| Formula | Symmetry | System | Functional | Remark | Result |
|---|---|---|---|---|---|
| HfWS2Te2 | P3m1 | Bi substitutional on Te (BiTe) (next to 3 W), 1 in 8 | r²SCAN | - | electronic density of states near the Fermi level (within about 0.4 eV) 0.474 states/eV per atom |
| indium(III) oxide (In2O3) | - | thin (0001)-oriented layer, about 10 Å thick | RPBE | - | CBM depth below vacuum 4.80 eV |
| Si3CGe2(11-20) surface | P3m1 | 3.6 Å film | LDA | - | CBM depth below vacuum 4.59 eV |
| CoNi4 | C2/m | - | WC | doubtful: it includes the strain energy of another functional's geometry | enthalpy of formation -0.01 eV/atom |
| Ga2InSe3 | Cm | two-dimensional structure, 1 layer | rev-vdW-DF2 | doubtful | CBM depth below vacuum 4.41 eV |
| AlGaTaSc(1 1 0) surface | Pmm2 | 9.4 Å film | MACE-MPA-0 (machine-learned potential) | - | surface energy σ 1.41 J/m^2 |
| Pd5Co9 | P3m1 | Fe substitutional on Co (FeCo) (site 4 of 9), 11.1% Fe | GGA-PBEsol | - | a-axis length 2.607 angstrom; cell length c 28.98 angstrom; average distance from the impurity site to the 12 nearest atoms 2.576 angstrom; relative variation of the volume per atom 0.522 % |
| MoTiN | P3m1 | neutral N vacancy (VN), 27-atom cell | r²SCAN | - | electronic density of states near the Fermi level (within about 0.4 eV) 0.519 states/eV per atom |